Calculated properties

a learned potential predicts that K3Sc3Zr2O10 (Cmcm) (pair: Sc Zr) has a cost of the cheapest exchange of two atoms by a learned potential, in cells that it relaxed and DFT didn't of 0.15 eV and a height of the lowest other order in the smallest cells, or in any if it lies clearly below the crystal, by a learned potential, in cells that it relaxed and DFT didn't of 0.0 meV per atom.
a learned potential predicts that Fe₃Ni₄As₄ (I4̄2m, tetragonal) (pair: Fe Ni) has a cost of the cheapest exchange of two atoms by a learned potential, in cells that it relaxed and DFT didn't of 0.29 eV and a height of the lowest other order in the smallest cells, or in any if it lies clearly below the crystal, by a learned potential, in cells that it relaxed and DFT didn't of 64 meV per atom.
a learned potential predicts that Li₃V₂O₅ (C2/m, monoclinic) (pair: Li V) has a cost of the cheapest exchange of two atoms by a learned potential, in cells that it relaxed and DFT didn't of -0.01 eV and a height of the lowest other order in the smallest cells, or in any if it lies clearly below the crystal, by a learned potential, in cells that it relaxed and DFT didn't of -18 meV per atom.
a learned potential predicts that Na₂MgZnP₂ (P4̄m2, tetragonal) (pair: Mg Zn) has a cost of the cheapest exchange of two atoms by a learned potential, in cells that it relaxed and DFT didn't of 0.17 eV and a height of the lowest other order in the smallest cells, or in any if it lies clearly below the crystal, by a learned potential, in cells that it relaxed and DFT didn't of 10 meV per atom.
a learned potential gives BaPtGe₃ (I4mm, tetragonal) (pair: Ge Pt) a cost of the cheapest exchange of two atoms by a learned potential, in cells that it relaxed and DFT didn't of 0.72 eV and a height of the lowest other order in the smallest cells, or in any if it lies clearly below the crystal, by a learned potential, in cells that it relaxed and DFT didn't of 150 meV per atom.
a learned potential predicts that La3SbSe3 (R3c) (pair: Sb Se) has a cost of the cheapest exchange of two atoms by a learned potential, in cells that it relaxed and DFT didn't of 0.04 eV and a height of the lowest other order in the smallest cells, or in any if it lies clearly below the crystal, by a learned potential, in cells that it relaxed and DFT didn't of -3 meV per atom.